The (010) surface of WMoSi4 [Cmmm] (3.9 Å film) was studied in DFT (LDA), where its electronic DOS in a window of about ±0.2 eV centered on the Fermi energy equals 1.145 states/eV per atom. Within DFT-PBEsol, the (001) facet of HfZr2N3 (hafnium zirconium nitride) [Immm] (19.3 Å thick film) is found to have an electronic DOS in a window of about ±0.2 eV centered on the Fermi energy of 0.389 states/eV per atom. VMoN2 (vanadium molybdenum nitride) [P-3m1] was studied in DFT (r2SCAN), where its electronic DOS in a window of about ±0.2 eV centered on the Fermi energy equals 0.463 states/eV per atom and its average Fermi velocity equals 4.975 10⁵ m/s. A film with its surfaces parallel to the (100) planes of chromium(IV) oxide (CrO2) (around 9 angstroms thick, outermost oxygen swapped out for sulfur) was studied in DFT-PBE, where its electronic DOS in a window of about ±0.2 eV centered on the Fermi energy equals 0.353 states/eV per atom, its spin polarization near the Fermi level equals 98.64 % and its largest single-site spin moment (m_max) equals 2.447 μ_B. Within PBE+D3(BJ), GeSSe [P21/m] (remark: doubtful) is found to have an electronic DOS in a window of about ±0.2 eV centered on the Fermi energy of 0.115 states/eV per atom. The (001) facet of technetium (Tc) [Fm-3m] (7.7 Å thick film) was studied in DFT (LDA), where its electronic DOS in a window of about ±0.2 eV centered on the Fermi energy equals 1.279 states/eV per atom. The (10-10) surface of LiC6 [P6/mmm] (11.2 Å film) was studied in DFT-PBEsol, where its electronic DOS in a window of about ±0.2 eV centered on the Fermi energy equals 0.282 states/eV per atom. The (010) facet of HfTiSi4 (hafnium titanium silicide) [Amm2] (5.4 Å thick film) was studied in DFT-PBEsol, where its electronic DOS in a window of about ±0.2 eV centered on the Fermi energy equals 0.787 states/eV per atom. Within DFT (r2SCAN), a nanosheet of arsenolamprite (arsenic) (number of layers: 3) is found to have an electronic DOS in a window of about ±0.2 eV centered on the Fermi energy of 0.039 states/eV per atom. CoCuAl2 intermetallic [P4/mmm] was studied in vdW-DF-cx, where its electronic DOS in a window of about ±0.2 eV centered on the Fermi energy equals 0.433 states/eV per atom, its average Fermi velocity equals 5.020 10⁵ m/s, its spin polarization near the Fermi level equals -0.31 % and its largest single-site spin moment (m_max) equals 0.411 μ_B. Within DFT (LDA), the (11-20) surface of NbSiC2 [R3m] (8.0 Å film) is found to have an electronic DOS in a window of about ±0.2 eV centered on the Fermi energy of 0.300 states/eV per atom. a GeMoSi(110) slab [I4mm] (7.0 Å thick film) was studied in DFT (LDA), where its electronic DOS in a window of about ±0.2 eV centered on the Fermi energy equals 0.747 states/eV per atom. Experiment gives CoFe (Pm-3m) an ordered moment of 2.9 μB (for Fe). Within DFT (r2SCAN), CoFe intermetallic [Imma] is found to have an electronic DOS in a window of about ±0.2 eV centered on the Fermi energy of 0.467 states/eV per atom, an average Fermi velocity of 5.362 10⁵ m/s, a spin polarization near the Fermi level of -44.81 % and a largest single-site spin moment (m_max) of 2.901 μ_B. Within DFT-PBE, a (100) film of Ni2MnGa (about 8 Å thick ({110} on the underlying tetragonal axes)) is found to have an electronic DOS in a window of about ±0.2 eV centered on the Fermi energy of 0.740 states/eV per atom, a spin polarization near the Fermi level of -8.70 % and a largest single-site spin moment (m_max) of 3.825 μ_B. Within DFT-PBEsol, a CInZr2 MAX phase(11-20) slab (6.7 Å thick film) is found to have an electronic DOS in a window of about ±0.2 eV centered on the Fermi energy of 0.781 states/eV per atom. a β-diplatinum silicide(10-10) slab (22.5 Å thick film) was studied in DFT (r2SCAN), where its electronic DOS in a window of about ±0.2 eV centered on the Fermi energy equals 0.228 states/eV per atom. Zr2N (zirconium nitride) [P42/mnm] was studied in DFT-PBE, where its electronic DOS in a window of about ±0.2 eV centered on the Fermi energy equals 0.527 states/eV per atom. The (111) facet of copper (Cu) [Fm-3m] (8.4 Å thick film) was studied in PBEsol+D3, where its electronic DOS in a window of about ±0.2 eV centered on the Fermi energy equals 0.302 states/eV per atom. a TiSi2-type titanium digermanide(100) slab (3.8 Å thick film) was studied in DFT-PBE, where its electronic DOS in a window of about ±0.2 eV centered on the Fermi energy equals 0.688 states/eV per atom. Within DFT-PBE, Ti2NbN3 [I4/mmm] is found to have an electronic DOS in a window of about ±0.2 eV centered on the Fermi energy of 0.443 states/eV per atom. a bcc elemental iron(001) slab [Im-3m] (12.6 Å thick film) was studied in DFT-PBE, where its electronic DOS in a window of about ±0.2 eV centered on the Fermi energy equals 1.158 states/eV per atom, its spin polarization near the Fermi level equals -1.18 % and its largest single-site spin moment (m_max) equals 2.871 μ_B. Within DFT (LDA), the (100) facet of TaW5 intermetallic [P2/m] (5.5 Å thick film) is found to have an electronic DOS in a window of about ±0.2 eV centered on the Fermi energy of 0.968 states/eV per atom. Within DFT-PBE, the (11-20) facet of iron palladium (FePd) [R-3m] (6.8 Å thick film) is found to have an electronic DOS in a window of about ±0.2 eV centered on the Fermi energy of 0.994 states/eV per atom, a spin polarization near the Fermi level of -57.07 % and a largest single-site spin moment (m_max) of 3.110 μ_B. a CGeSi2(11-20) slab [R3m] (8.4 Å thick film) was studied in DFT (LDA), where its electronic DOS in a window of about ±0.2 eV centered on the Fermi energy equals 0.293 states/eV per atom. a C11b tungsten silicide(110) slab (11.3 Å thick film) was studied in DFT-PBEsol, where its electronic DOS in a window of about ±0.2 eV centered on the Fermi energy equals 0.458 states/eV per atom. A (001) film of GaAl4 (about 12 Å thick ({311} on the underlying cubic axes), with Tl for the outermost Al) was studied in optB88-vdW, where its electronic DOS in a window of about ±0.2 eV centered on the Fermi energy equals 0.372 states/eV per atom. Within DFT-PBE, a CGe2Si2Sn(010) slab [Imm2] (7.7 Å thick film) is found to have an electronic DOS in a window of about ±0.2 eV centered on the Fermi energy of 0.402 states/eV per atom. Within DFT-PBE, Pt3In5Ga intermetallic [I-4m2] is found to have an electronic DOS in a window of about ±0.2 eV centered on the Fermi energy of 0.423 states/eV per atom. Within AM05, the (110) surface of TaTiC2 [P4/mmm] (8.8 Å film) is found to have an electronic DOS in a window of about ±0.2 eV centered on the Fermi energy of 0.239 states/eV per atom. Within DFT (r2SCAN), a CN4Ti4V(001) slab [Immm] (14.9 Å thick film) is found to have an electronic DOS in a window of about ±0.2 eV centered on the Fermi energy of 0.382 states/eV per atom. Within DFT (LDA), a film with its surfaces parallel to the (001) planes of columbium (Nb) (around 12 angstroms thick, outermost niobium swapped out for molybdenum) is found to have an electronic DOS in a window of about ±0.2 eV centered on the Fermi energy of 1.518 states/eV per atom and a largest single-site spin moment (m_max) of 0.000 μ_B. Within DFT (LDA), B20 rhodium monogermanide [P213] (remark: doubtful) is found to have an electronic DOS in a window of about ±0.2 eV centered on the Fermi energy of 0.218 states/eV per atom.